Crystal & Symmetry & Case & Theory & Remark & Result \\
\hline
tantalum nitride TaN & P$\bar{6}$m2, no. 187 & F bound to the Ta vacancy, F adjacent to 2 Ta and 4 N, including the cost of creating the Ta vacancy, relative to gas-phase F$_{2}$ and pure tantalum & r2SCAN+rVV10 on rescaled r2SCAN geometries & not checked against measurements & energy of solution ΔE$_{sol}$ (ZPE not included) 1.18 eV; ZPE-corrected solution energy (ZPE from r2SCAN) 1.24 eV \\
RuTi & Pm-3m & W on Ru's site, rich limits set by the pure elements or spontaneous vacancies, ignoring other compounds & optB86b-vdW on r2SCAN geometries & not checked against measurements & defect formation energy of dissolved W, Ru-rich chemical potentials, bulk W reference 1.24 eV; defect formation energy of dissolved W, Ti-rich chemical potentials, bulk W reference -0.28 eV \\
Ag interstitial in hydrogenated amorphous silicon (a-Si:H, 10 at.% H) & - & q = +1, E$_{F}$ = E$_{g}$/2 above the VBM, average of the lowest-energy sites of all cells & r2SCAN+rVV10 on r2SCAN geometries & not checked against measurements; a learned potential made the glass; the glass settled further in some cells & solution energy relative to bulk Ag 0.38 eV; insertion energy relative to an isolated Ag atom -2.79 eV \\
tungsten silicide WSi$_{2}$ & I4/mmm, no. 139 & point defect Pt$_{\mathrm{Si}}$, chemical potentials bounded by the elemental phases or spontaneous vacancy formation, competing compounds not considered & optB86b-vdW on r2SCAN geometries & not checked against measurements; may not be converged with the cell's size & defect formation energy of dissolved Pt, W-rich chemical potentials, bulk Pt reference 1.29 eV; defect formation energy of dissolved Pt, Si-rich chemical potentials, bulk Pt reference 1.75 eV \\
SiO$_{2}$ in non-crystalline form & - & one CH4 molecule, lowest-energy solute site in one amorphous cell, centred 3 Å from the nearest atom of the solute-free host, minimum solute–host separation r(H–O) = 2.44 Å & r2SCAN on r2SCAN+rVV10 geometries & not checked against measurements; a learned potential made the glass & incorporation energy E$_{inc}$ (free-gas reference, negative means bound) 0.01 eV \\
Si$_{4}$O$_{5}$N$_{2}$ in non-crystalline form & - & one HCl molecule, lowest-energy solute site in one amorphous cell, centred 2.76 Å from the nearest atom of the solute-free host, minimum solute–host separation r(H–O) = 1.61 Å & PBE0-D3(BJ) on r2SCAN+rVV10 geometries & not checked against measurements; a learned potential made the glass; for the intact gas, which may also react with the glass & incorporation energy E$_{inc}$ (free-gas reference, negative means bound) -0.27 eV \\
single interstitial Ru atom in a-GeSe$_{2}$ & - & q = -1, E$_{F}$ = E$_{g}$/2 above the VBM, average of the lowest-energy sites of all cells & HSE06 on r2SCAN geometries & not checked against measurements; a learned potential made the glass; the guest binds to a flaw of the glass in some cells; an electronic state is unsure & insertion energy relative to an isolated Ru atom -5.52 eV \\
one additional Cu atom in a densified amorphous SiO$_{2}$ network & - & q = +1, E$_{F}$ = E$_{g}$/2 above the VBM, average of the lowest-energy sites of all cells & DFT (r2SCAN) & not checked against measurements; the glass is a bond-switching model & solution energy relative to bulk Cu 1.96 eV; insertion energy relative to an isolated Cu atom -1.94 eV \\
HfSiO$_{4}$ in non-crystalline form & - & one Ne atom, lowest-energy solute site in one amorphous cell, centred 2.7 Å from the nearest atom of the solute-free host, minimum solute–host separation r(Ne–O) = 2.73 Å & PBE0-D3(BJ) on r2SCAN+rVV10 geometries & not checked against measurements; a learned potential made the glass & incorporation energy E$_{inc}$ (free-gas reference, negative means bound) -0.04 eV \\
Ru & P63/mmc & C trapped at a vacancy, C next to 5 Ru, including the vacancy's formation, C taken from CH4 with release of H2 & PBEsol on rescaled r2SCAN geometries & not checked against measurements & energy of solution ΔE$_{sol}$ (ZPE not included) 4.95 eV; ZPE-corrected solution energy (ZPE from r2SCAN) 4.40 eV \\
GeS$_{2}$ in non-crystalline form & - & one Ar atom, lowest-energy solute site in one amorphous cell, centred 3.25 Å from the nearest atom of the solute-free host, minimum solute–host separation r(Ar–Ge) = 3.40 Å & r2SCAN on r2SCAN+rVV10 geometries & not checked against measurements; a learned potential made the glass & incorporation energy E$_{inc}$ (free-gas reference, negative means bound) 0.03 eV \\
Al-Sc compound Al$_{3}$Sc & Pm$\bar{3}$m, no. 221 & P bound to the Al vacancy, P with 4 Sc and 8 Al neighbors, incl. vacancy formation, μ_P from PH$_{3}$ with H$_{2}$ released, μ_Al from pure Al & PBEsol on rescaled r2SCAN geometries & not checked against measurements & energy of solution ΔE$_{sol}$ (ZPE not included) 0.12 eV; ZPE-corrected solution energy (ZPE from r2SCAN) -0.08 eV \\